Calculated properties

* Ba2MnPt3Sn4 (P-4m2): r2SCAN net magnetic moment μ 0.4 μB per atom
* CoNiRhIr (R3m), 193Ir Mössbauer spectrum: r2SCAN Ir Mössbauer shift δ (w.r.t. Ir metal) 0.68 mm/s